DFT results

formula & space group & theory & result \\
\hline
TaGeSi & No. 65 & HSE06 & formation energy -0.3 eV per atom \\
triclinic Cu₂HgSnSeSTe₂ & P1 & PBEsol & formation energy -0.2 eV per atom \\
3R-zinc indium sulfide & - & PET-OMAD-S+D3(BJ) (machine-learned potential) & lowest optical phonon at the zone centre (negative if imaginary) 31.92 cm⁻¹ \\
ZrAuGa & C2/m & BEEF-vdW & volume 19 Å³ per atom \\